Simulation summary

compound  system  functional  remark  theoretical HOMO–LUMO gap of the thin slab before the step, including surface states [eV]  E_HOMO − E_vac of the slab before reaction [eV]  E_LUMO (slab, before reaction, vs. vacuum) [eV]  theoretical thin-slab band gap including surface states at the transition state [eV]  theoretical electronic band gap of the product-adsorbed thin slab, with surface states included [eV]
bromine-passivated Ge(100)-2×1 surface with one bromine atom on each dimer atom  etch step (*Ge)2(*GeBr)GeBr + HCl(g) → (*Ge)2GeBrCl + *GeHBr (HCl breaking the Ge-Ge dimer bond), periodic slab with a lateral area of 1.28 nm²  HSE06-D3(BJ)//r2SCAN+rVV10  its k-points omit Γ, so the gap may be too wide  1.64  -6.29  -4.66  1.36  1.64